{"formula": "Ti2CoSi2", "sg": "C2/m", "xc": "r2SCAN meta-GGA", "mean energy of a set of vacancies [eV]": 2.02}
{"formula": "Lu2Ir3Al", "sg": "P63/mmc", "xc": "r2SCAN meta-GGA", "mean energy of a set of vacancies [eV]": 2.17}
{"formula": "Co3Sn5Si", "sg": "C2/m", "xc": "r2SCAN meta-GGA", "mean energy of a set of vacancies [eV]": 1.22}
{"formula": "C15 HfCo2", "sg": "Fd-3m", "xc": "r2SCAN meta-GGA", "mean energy of a set of vacancies [eV]": 2.14}
{"formula": "YCuSi", "sg": "P6_3/mmc", "xc": "r2SCAN meta-GGA", "mean energy of a set of vacancies [eV]": 2.11}
{"formula": "Hf8GeSi7", "sg": "P-1", "xc": "r2SCAN meta-GGA", "mean energy of a set of vacancies [eV]": 1.98}
{"formula": "NbWSi", "sg": "Pnma", "xc": "r2SCAN meta-GGA", "mean energy of a set of vacancies [eV]": 1.58}
{"formula": "Ca3Ga3Si2", "sg": "Cmcm", "xc": "r2SCAN meta-GGA", "mean energy of a set of vacancies [eV]": 1.03}
{"formula": "La5Ni2Al3", "sg": "Cmcm", "xc": "r2SCAN meta-GGA", "mean energy of a set of vacancies [eV]": 1.31}
{"formula": "GaSn2Bi", "sg": "I-42d", "xc": "r2SCAN+rVV10", "mean energy of a set of vacancies [eV]": 1.28}
{"formula": "SrIr2Al5", "sg": "Immm", "xc": "r2SCAN meta-GGA", "mean energy of a set of vacancies [eV]": 1.97}
{"formula": "Zr6Pd7Ga16", "sg": "Fm-3m", "xc": "r2SCAN meta-GGA", "mean energy of a set of vacancies [eV]": 0.47}
{"formula": "Ti3FeNi12", "sg": "P-6m2", "xc": "r2SCAN meta-GGA", "mean energy of a set of vacancies [eV]": 1.88}
{"formula": "TiTa3Si2", "sg": "Fmm2", "xc": "r2SCAN meta-GGA", "mean energy of a set of vacancies [eV]": 2.91}
{"formula": "BaGe3", "sg": "P6_3/mmc", "xc": "r2SCAN meta-GGA", "mean energy of a set of vacancies [eV]": 0.75}
{"formula": "TaCu", "sg": "P4/nmm", "xc": "r2SCAN+rVV10", "mean energy of a set of vacancies [eV]": 2.19}
{"formula": "SrSn3", "sg": "R-3m", "xc": "r2SCAN meta-GGA", "mean energy of a set of vacancies [eV]": 0.55}
{"formula": "Y4CoCu3", "sg": "Pm", "xc": "r2SCAN meta-GGA", "mean energy of a set of vacancies [eV]": 1.52}
{"formula": "CsKSnBi", "sg": "Pbcm", "xc": "r2SCAN+rVV10", "mean energy of a set of vacancies [eV]": 0.59}
{"formula": "LaZn5", "sg": "P6/mmm", "xc": "r2SCAN meta-GGA", "mean energy of a set of vacancies [eV]": 0.64}
{"formula": "MnCo2Ga3", "sg": "P4/mmm", "xc": "r2SCAN meta-GGA", "mean energy of a set of vacancies [eV]": 0.35}
{"formula": "Laves phase Ti2Ni3Si", "xc": "r2SCAN meta-GGA", "mean energy of a set of vacancies [eV]": 1.95}
{"formula": "A15 Mo3Al", "xc": "r2SCAN meta-GGA", "mean energy of a set of vacancies [eV]": 3.38}
{"formula": "NiPdSi2", "sg": "Pmc2_1", "xc": "r2SCAN meta-GGA", "mean energy of a set of vacancies [eV]": 1.12}
{"formula": "Nd2PtGe3", "sg": "Pmm2", "xc": "r2SCAN meta-GGA", "mean energy of a set of vacancies [eV]": 1.12}
{"formula": "Mg16GaAl12", "sg": "I-43m", "xc": "r2SCAN meta-GGA", "mean energy of a set of vacancies [eV]": 0.61}
{"formula": "La2Ni15In11", "sg": "Cm", "xc": "r2SCAN meta-GGA", "mean energy of a set of vacancies [eV]": 0.65}
{"formula": "Sc3CuGa2", "sg": "P-3m1", "xc": "r2SCAN meta-GGA", "mean energy of a set of vacancies [eV]": 1.01}
{"formula": "ScCu3Al2", "sg": "P6_3/mmc", "xc": "r2SCAN meta-GGA", "mean energy of a set of vacancies [eV]": 1.36}
{"formula": "Ni5Al6", "sg": "P-3m1", "xc": "r2SCAN meta-GGA", "mean energy of a set of vacancies [eV]": 0.74}
{"formula": "Ti2GeSi", "sg": "P21/m", "xc": "r2SCAN meta-GGA", "mean energy of a set of vacancies [eV]": 1.95}
{"formula": "Mn6Fe2Co", "sg": "P21/m", "xc": "r2SCAN meta-GGA", "mean energy of a set of vacancies [eV]": 1.62}